{"formula": "CaZnCoF₆", "sg": "P-31c, #163", "case": "300 K", "xc": "r2SCAN+U", "cubic anharmonic force as a percentage of the harmonic force at classical thermal displacements": 24, "4ph percentage of the scattering rate of heat-carrying modes": 9, "coherence contribution to lattice thermal conductivity in percent": 12}